DFT results

SiBrCl* → SiBr* + Cl* on the Si-terminated tetragonal MoSi2(112) surface by rev-vdW-DF2 -> Cl-Si distance in the transition state (breaking bond) 2.31 Å, magnitude of the transition state's imaginary frequency (rigid slab) 62 cm-1, net Bader charge on the adsorbate in the transition state -0.39 e, zero-point correction to the forward barrier -0.02 eV